| formula | space group | case | functional | average volume per atom [Å³/atom] |
|---|---|---|---|---|
| WMo2ReS8 | Pmm2, no. 25 | -1.2% uniaxial strain along [010] | rev-vdW-DF2 | 17.6 |